First-principles data

Compound	Method	Remark	Log10 of the forward rate constant in s⁻¹ (200 °C)	Log10 of the forward rate constant in s⁻¹ (300 °C)	Log10 of the forward rate constant in s⁻¹ (400 °C)	Log10 of the backward rate constant in s⁻¹ (300 °C, per site at unit coverages)
NH2NH* fragmentation step giving NH2* + NH* on an Mo(110) slab	harmonic transition-state theory on optB88-vdW//rev-vdW-DF2	the same calculation in rev-vdW-DF2 missed its lab check on barriers	10.2	10.8	11.3	-11.1